Simulation summary

Formula  Space group  System  Functional  Remark  Result
YCo4Ga8  I4/mmm  -  DFT (r2SCAN)  -  DOS within ~0.4 eV of E_F 0.662 states/eV per atom
LaIrSiN  P4/nmm  C dopant on a N site (C_N), 1 out of 8  DFT-PBEsol  -  DOS within ~0.4 eV of E_F 0.330 states/eV per atom
Ru5Si3  Pbam  Co substituting for Ru (next to 7 Ru and 6 Si), 1 in 20  hybrid DFT (HSE06)  -  DOS within ~0.4 eV of E_F 0.400 states/eV per atom
Zr6AuAg  Pm-3  -  BEEF-vdW  -  DOS within ~0.4 eV of E_F 1.145 states/eV per atom
Nb3Si2  P4/mbm  Sn dopant on a Si site (Sn_Si), 1 out of 12  r2SCAN+SOC  -  DOS within ~0.4 eV of E_F 0.540 states/eV per atom
Mn3Fe3Sn2  Pm  -  DFT (r2SCAN)  -  DOS within ~0.4 eV of E_F 0.717 states/eV per atom; near-E_F spin polarization -20.31 %; maximum site-projected spin moment 2.973 μB
WPt2  Immm  Ag dopant on a W site (Ag_W), 1 out of 9  hybrid DFT (HSE06)  -  DOS within ~0.4 eV of E_F 0.427 states/eV per atom
InAg17Te12  C2  -  DFT-PBEsol  -  DOS within ~0.4 eV of E_F 0.390 states/eV per atom
corundum-type titanium(III) oxide  -  Mn dopant on a Ti site (Mn_Ti), 1 out of 16  DFT-PBEsol  -  DOS within ~0.4 eV of E_F 0.493 states/eV per atom; near-E_F spin polarization -0.82 %; net magnetic moment of the simulation cell (spin only) 4.156 μB; maximum site-projected spin moment 3.705 μB
W2Ti2Mo4Se15S  P1  -  DFT (LDA)  -  DOS within ~0.4 eV of E_F 0.384 states/eV per atom
KCo2Se2  I4/mmm  -  DFT (r2SCAN)  doubtful: it relaxed to a cell whose proportions differ from the given one's by over 8%  DOS within ~0.4 eV of E_F 0.493 states/eV per atom; near-E_F spin polarization -56.30 %; G_H 23.32 GPa; modulus of elasticity (Hill average) 59.08 GPa; elastic stiffness constant C11 93.70 GPa; elastic stiffness constant C12 18.08 GPa
Cr23C6  Fm-3m  -  DFT (LDA)  -  DOS within ~0.4 eV of E_F 0.870 states/eV per atom
Ba2Ga3Al4Ge  P-4m2  neutral Ga-on-Al antisite (site 3 of 3), 40-atom cell  BEEF-vdW  -  DOS within ~0.4 eV of E_F 0.279 states/eV per atom
Ti4CuSi4  C2/m  neutral Ti vacancy (7-fold site), 27-atom cell  DFT (r2SCAN)  -  DOS within ~0.4 eV of E_F 0.511 states/eV per atom
PdCu4  C2/m  -  optPBE-vdW  -  DOS within ~0.4 eV of E_F 0.318 states/eV per atom
CrPt5P  P4/mmm  -  DFT-PBEsol  -  DOS within ~0.4 eV of E_F 0.732 states/eV per atom; near-E_F spin polarization 70.47 %; maximum site-projected spin moment 3.023 μB